DFT results

At the MGGAC level, CsK3Au2Bi2 [Pm] (remark: doubtful) shows a directional harmonic mean hole mass ⟨1/mh*⟩⁻¹ of 0.978 m₀.
According to PBEsol, BiIn2AgI6 [R3] (remark: without LO-TO splitting) has a top zone-centre optical mode of 121 cm-1.
Measurements on unstrained BaO (Fm-3m) find a static permittivity of 34 (298 K). According to SG4, NiAs-type BaO [P63/mmc] (+2.4% uniaxial strain along [1-100]) has a static εr of 29.3.
According to RS-DDH, Ga4MgP4S [R3m] (with the lattice vectors of CdGa4P4S) has a calculated energy gap of 2.05 eV.
At the OFR2 level, ZnAgCaSi2 [I-4m2] ((001) plane strained biaxially by +3%) shows an average volume per atom of 18.8 Å3/atom.
According to SCAN+rVV10, TiZrC [P-62m] has a formation energy from the elements of -0.43 eV per atom.
At the M05 level, AlSrCsI6 [P312] shows a calculated energy gap of 4.25 eV.
At the PBEsol level, VTiGe [P4/nmm] shows an intraband plasma frequency ωp (isotropic average) of 3.790 eV, a basal-plane Drude plasma energy ħω_p of 4.186 eV, a bare c-axis plasma frequency ωp,c of 2.836 eV, a direction-averaged ρλ of 13.59 10⁻¹⁶ Ω m², a basal-plane ρλ of 11.69 10⁻¹⁶ Ω m² and a (ρλ)_c of 20.14 10⁻¹⁶ Ω m².